DFT results

formula, case, theory, remark, ¹¹⁵In nuclear quadrupole coupling constant (C_Q) [MHz], EFG tensor asymmetry
In-Ga-O in the amorphous phase (In:Ga at. ratio 2:1), "In atom (bonded to 6 O; 3.63 Å from the defect) at interstitial H (charge -1; as H on metal; nearest metals In at 1.9 Å, In at 1.9 Å, Ga at 2.6 Å, In at 3.2 Å and Ga at 3.3 Å)", r2SCAN, "such values missed their lab check, which had only other elements; a learned potential made the glass; usually not the lowest form at this charge; includes a lasting rearrangement of the glass", 91, 0.56